First-principles data

## BaSc4S6 (Cmcm)
hybrid DFT (HSE06) results
computed electronic band gap: 0.00 eV

## LaIr4Zn8 (I4/mmm)
DFT (r2SCAN) results
computed electronic band gap: 0.00 eV

## TiV(PO4)3 (R3c)
hybrid DFT (HSE06) results
computed electronic band gap: 2.62 eV

## Mn6FePt (P4/mmm)
DFT (r2SCAN) results
computed electronic band gap: 0.00 eV

## C2H3InO5 (I-42d)
hybrid DFT (HSE06) results
computed electronic band gap: 6.31 eV

## Rb7O2BrCl2 (Imm2)
r2SCAN+rVV10 results
computed electronic band gap: 1.13 eV

## Bi12MnO20 (C2)
hybrid DFT (HSE06) results
computed electronic band gap: 2.49 eV

## Cs2Ti6O13 (C2/m)
DFT (r2SCAN) results
computed electronic band gap: 2.98 eV